Simulation summary

α-cristobalite SiO2(101) with 2.4 OSiMe3 and 2.4 OH per nm², surface O atom (bonded to H and Si, and to Al of the adsorbate; 3.4 Å below the adsorbate-free surface's top heavy atom) beside intact adsorbed AlHMe2, coverage 0.61 per nm² / r2SCAN+rVV10 (remark: one of several forms of this termination) / internuclear distance of the oxygen-hydrogen bond: 0.97 angstrom / internuclear distance of the oxygen-silicon bond: 1.68 angstrom / length of the O-Al bond to the adsorbed species: 1.99 angstrom
baddeleyite (zirconium oxide), Ru_Zr center, charge +1, spin 3/2, about C1 symmetry, nucleus: O with 1 Ru at 1.93 Å and 2 Zr at 2.12 Å, 1.93 Å from the atom with the most spin / HSE06 hybrid DFT / ¹⁷O HFC principal value A_ii (lowest in magnitude): -2.65 MHz / ¹⁷O A-tensor eigenvalue of intermediate magnitude: 4.17 MHz / ¹⁷O A-tensor eigenvalue of largest magnitude: -12.3 MHz / core spin-polarisation contribution to A_iso(¹⁷O): 3.64 MHz
near-interface Si vacancy in SiO2/Si0.75Ge0.25(110) with the Si0.75Ge0.25 strained to match Si, d_int = 0.8 Å in Si0.75Ge0.25 (interface #1), 1NN shell: 1 O, 3 Si / r2SCAN meta-GGA (remark: one site in one model; one charge is only metastable; includes a wider rearrangement of the stack; a charge may be bound only by the small cell; the same calculation in HSE06 missed its lab check) / Fermi level position above the Si0.75Ge0.25 VBM where the stable charge state changes between +1 and 0: -0.21 eV
Nb diffusion along the Σ7 (21-30)[0001] symmetric tilt grain boundary in hcp Ru / DFT (PBEsol) (remark: the same calculation in r2SCAN missed its lab check; may depend on the cell's width) / sum of migration energy along [0001] and any defect formation energy: 3.55 eV / minimum activation energy over directions, referenced to bulk diffusion: -1.79 eV / activation energy in the easiest direction minus the bulk value, plus the segregation energy: -3.02 eV
all-amorphous Al2O3-on-InGaZnO4 stack, O atom (bonded to 3 Al at 1.77 to 1.88 Å; 4.1 Å from the defect's centre; 3.7 Å into the amorphous Al2O3 from the interface) at an O vacancy with added 2 F (charge 0; 2.4 Å into the amorphous Al2O3 from the interface) in a stack / r2SCAN ΔSCF on HSE06 geometries (remark: atoms' shifts narrowly missed their lab check; one small model of the interface) / O 1s core-level shift (CLS) referenced to the same atom in the defect-free cell: 0.51 eV
otherwise clean GaAs(110) surface, reaction H* + H* → H2(g) (recombinative desorption) at two bonded surface atoms (Al-H and As-H), 1.35 nm² surface cell / r2SCAN+rVV10 (remark: this method missed its lab check on barriers; a higher saddle may lie on the way) / energy barrier: 1.23 eV / backward barrier from the adsorbed products: 1.04 eV
gas-phase protolysis Cu(P(CH3)3)(acac) + HCl → Cu(P(CH3)3)Cl + Hacac, Hacac: acetylacetone (enol), acac: acetylacetonate / PW6B95-D3(BJ)//ωB97X-D3(BJ) (remark: the same calculation in ωB97M-V missed its lab check on activation energies) / singlet TS enthalpy relative to isolated reactants (T = 298 K): -35.2 kJ/mol
CuAu-I ordered InGaAs2 (P-4m2), Tc on Ga's site, In and Ga in alternate (001) planes (the real alloy is mostly random), charge 0, atom: Ga with 4 As at 2.48 to 2.50 Å, 4.1 Å from the defect / r2SCAN ΔSCF (remark: such values missed their lab check, which had only other elements; one k-point can split like atoms by about 0.3 eV) / Ga 2p binding energy shift with respect to the pristine bulk: -0.12 eV / initial-state component of the gallium 2p XPS chemical shift, referenced to the defect-free host: -0.05 eV / screening contribution to the Ga 2p binding-energy shift with respect to the pristine crystal: -0.07 eV
a free-standing (101) film of 6 cation layers cut from rutile (P42/mnm) GeO2, 2×1 cell, with 5 HF taken up on each face per 46 Å² cell / LDA on r2SCAN+rVV10 geometries (remark: not checked against measurements) / surface energy per unit area (mean of both faces, relative to the crystal and free HF at 0 K): -1.32 J/m² / energy above the bulk rutile polymorph (P42/mnm) plus free HF at 0 K: -318.4 meV per cation / average adsorption energy E_ads per HF molecule, referenced to the clean slab (negative if favourable): -1.888 eV
one N atom on free-standing graphene with a divacancy whose 4 rim atoms each carry one H, at the transition state for passing through / RPBE-D3(0) on r2SCAN+rVV10 geometries / total spin moment M_s: 1 μB
diamond cubic Si (Fd-3m), Au on Si's site next to Se on Si's site, net spin 2 μB at charge +1 and 1 μB at charge 0 / HISS (remark: the spin is unsure) / mass-weighted displacement ΔQ between charge states +1 and 0: 2.52 amu^½ Å / largest atomic displacement between the +1 and 0 charge states: 0.13 angstrom
Ni2Al3 (P-3m1), free-standing 0.42 nm thick (10-10) film, 4 atomic layers, both faces Al-terminated / r2SCAN meta-GGA (remark: not checked against measurements) / excess energy with respect to bulk at 0 K with metallic aluminum as the reference for surplus atoms: 0.625 eV/atom / nominal-area surface energy γ (0 K, excess atoms at the chemical potential of bulk Al metal): 1.54 J/m²
Ga-Zn-O in the amorphous phase (Ga:Zn at. ratio 1:5), Zn atom (bonded to 5 O; to 4 O without the defect; 2.31 Å from the defect) at interstitial H (charge -1; as a hydroxyl; nearest metals Zn at 2.3 Å, Zn at 2.3 Å, Ga at 2.4 Å, Zn at 2.4 Å and Zn at 2.6 Å) / LAK on r2SCAN geometries (remark: such values missed their lab check; a learned potential made the glass; it may ionize in a larger cell; metals trap two of the electrons, and in HSE06 such forms are almost never as stable as charge +1) / ⁶⁷Zn quadrupolar coupling constant C_Q: -20.7 MHz
β-silicon nitride (P63/m), C_Si-Al_Si pair, M_tot = 1 μ_B at q = 0, M_tot = 0 μ_B at q = -1, metastable state at q = 0 / r2SCAN meta-GGA (remark: such energies were too low in their lab check) / vertical emission energy for radiative capture of an electron by the defect in charge state 0: 3.88 eV / vertical photoionization energy for hole emission from charge state 0: 1.11 eV
gas-phase addition Ta((CH3)3CN)(N(CH3)2)3 + SiH2Cl2 -> Ta(SiH2ClNC(CH3)3)(N(CH3)2)3Cl / PW6B95-D3(BJ)//ωB97X-D3(BJ) (remark: not checked against measurements) / enthalpy of the singlet transition state for step 2 of 2 relative to the separated reactants at 298 K: -12.2 kJ/mol
SiO2/Si3N4 interface, N atom (bonded to 3 Si at 1.68 to 1.75 Å; 2.7 Å from the defect's centre; 1.4 Å into the amorphous Si3N4 from the interface) at an N dangling bond (backed by two Si) with Se in place of the N (charge -2; 3.7 Å into the amorphous Si3N4 from the interface) in a stack / HSE06 hybrid DFT (remark: one small model of the interface; atoms move off their sites) / q_IAO(N) in the ground state: -1.13 e
Ni_5 cluster on monolayer MoTe2, most favorable stacked or standing-up configuration / r2SCAN+rVV10 (remark: an atom lies within the surface) / minimum Ni-Ni interatomic distance in the cluster: 2.28 angstrom / shortest distance to a surface Te atom: 2.38 angstrom / Σq_Bader over the cluster atoms: -0.38 e / net Hirshfeld spin moment of the cluster: 0.4 μB / binding energy of the cluster to the surface, relative to the free cluster in the same frozen geometry (positive if bound): 7.38 eV
hydroxylated monoclinic HfO2(-111), with 2.3 terminal OH and 2.3 bridging OH per nm², band of the bend of OH bonded to two Hf (mixed with the motion of the slab's own bonds; the 5th highest in wavenumber of 5 such; one mode per cell) at the reacting site before the step O-H* + RuCp2 → O-Ru(C5H5)* + CpH, 1.3 nm² cell / DFT (PBEsol) (remark: such values missed their lab check in r2SCAN+rVV10) / harmonic frequency: 573 1/cm
hexagonal Ta2AlC (P63/mmc), vacancy-mediated Mn diffusion, Al-site substitutional–vacancy pair, vacancy also on the Al site / PBEsol on r2SCAN geometries (remark: not checked against measurements) / E_b(solute–vacancy), with E_b > 0 for attraction: -0.10 eV
ordered Hf0.5Zr0.5O2 (Pc), H_i-Al_Zr pair, polar orthorhombic phase, Hf and Zr in alternate (001) planes, charge +1, spin 1/2, about C1 symmetry, nucleus: Al with 5 O at 1.85 to 1.97 Å and 1 H at 2.13 Å, part of the defect, 2.52 Å from the atom with the most spin / r2SCAN on HSE06 geometries (remark: a lower, rearranged state exists; the isotropic part lacks core polarization) / isotropic ²⁷Al HFCC: -6.72 MHz / axial part b of the aluminum-27 hyperfine interaction (A∥ = A_iso + 2b): 0.63 MHz
adsorbed Si3H8 splitting into adsorbed SiH3SiH2 and adsorbed SiH3 on the Si-terminated (111) facet of CoSi2, precovered with 3.6 CO nm⁻², surface cell area 1.12 nm² / rev-vdW-DF2 (remark: this method missed its lab check on clean surfaces' barriers) / energy barrier for the surface reaction from the adsorbed initial state: 0.85 eV / apparent activation energy relative to the gas-phase reactant: 0.36 eV / change in transition-state energy from the clean surface, with both energies relative to the gas: 0.12 eV
reaction H2O2* → 2 OH* on Ir(111) precovered with 2.5 Me-amd per nm², 1.61 nm² cell, Me-amd: N,N'-dimethylacetamidinate / optB88-vdW//rev-vdW-DF2 (remark: the same calculation in rev-vdW-DF2 missed its lab check on clean surfaces' barriers; any barrier to entering the layer is left out) / apparent activation energy relative to the gas-phase reactant: -0.79 eV
bare Pd(111), surface Pd atom (bonded to 9 Pd, and to N of the adsorbate; 0.1 Å above the adsorbate-free surface's top heavy atom; one of 2 alike) beside the adsorbed product of the step NH3 → NH2* + H* (NH3 dissociates at a bond to H), coverage 0.95 per nm² / r2SCAN+rVV10 (remark: the product may have lower forms) / lower end of the Pd–Pd bond-length range: 2.75 angstrom / maximum Pd–Pd bond length: 2.84 angstrom / length of the Pd-N bond to the adsorbed species: 2.05 angstrom
amorphous mixed oxide of indium, gallium and zinc in the atomic proportions 1:1:2, O vacancy with one H 2.2 Å away (charge 0; as H on metal; the missing O was bonded to 2 Ga and 1 Zn; the metals nearest to the vacant site are Ga at 1.9 Å, Zn at 2.5 Å, Ga at 2.7 Å, Zn at 3.1 Å and Zn at 3.2 Å) / HSE06 on r2SCAN geometries (remark: not checked against measurements; a learned potential made the glass; this form is never the stable one in HSE06) / second-moment width √M_2 of the full In, Ga and H ESR hyperfine envelope: 84.7 mT / residual In, Ga and H hyperfine-induced ESR width without the dominant nucleus (SD of the full spectrum about its centre): 5.5 mT / participation ratio (PR) of the spin density as a fraction of a roughly 160-atom cell: 0.026
pristine Co(0001), band of the bend of CH bonded to two C (the 2nd highest in wavenumber of 3 such; one mode per cell) at the reacting site after the step aniline → NHPh* + H* (aniline dissociates at a bond to H), cell area 0.8 nm² / rev-vdW-DF2 (remark: not checked against measurements; the product may have lower forms) / per-cell infrared absorption intensity for light polarized normal to the surface: 0.0 km/mol
hexagonal Ti3SiC2 (titanium silicocarbide) (P63/mmc), Na_i center / r2SCAN meta-GGA (remark: not checked against measurements; it pushes an atom of Si off its site) / E_sol(Na) vs. bulk Na: 3.69 eV
AlN:Li,Si (4.17 and 8.33 cat%, respectively), layered hexagonal structure with the layers fixed flat, fully relaxed, single Al42Si4Li2N48 SQS / DFT-LDA (remark: not checked against measurements) / ΔE vs. wurtzite (B4): 186.9 meV per formula unit
polar orthorhombic Hf0.5Zr0.5O2 (space group Pca2_1) with 6.25% of the cations replaced by Ba and 12.5% by Ta, fully relaxed, single Hf13Zr13Ta4Ba2O64 SQS / r2SCAN+rVV10 / Bader charge of Hf (average): 2.73 e
a Ge dangling bond (backed by three Ge) near the interface of GeO2 on Ge(001), 1.5 Å into the Ge from interface 2, total charge 0, reaction: Ge-H + H′2 → Ge-H′ + HH′ / HSE06 hybrid DFT (remark: one path at one site in one model; more than one step, with one saddle converged; not checked against measurements) / barrier for the forward reaction: 1.92 eV / reverse energy barrier: 1.90 eV
gas-phase formation of Hf(NH2)4 and HF from Hf(NH2)3F and NH3 by protonolysis / r2SCAN-D4//ωB97X-D3(BJ) (remark: the same calculation in ωB97M-V missed its lab check on transition metals' reaction enthalpies) / enthalpy of reaction at 298 K: 128.3 kJ/mol
MoO2Cl2 + HF → MoO(OH)Cl2F (addition, gas phase) / PBE0-D3(BJ)//ωB97X-D3(BJ) (remark: not checked against measurements) / singlet TS enthalpy relative to isolated reactants (T = 298 K): 53.2 kJ/mol
tetragonal LaSi2 (lanthanum disilicide) (I41/amd), La_Si-V_Si pair / r2SCAN meta-GGA (remark: not checked against measurements; uses lower magnetic states in which it wasn't relaxed) / activation volume of migration along the c axis: 16.5 Å3 / attempt frequency ν* along the c axis (Vineyard): 6.8 THz / modulus of the saddle-point imaginary phonon frequency for c-axis migration: 1.4 THz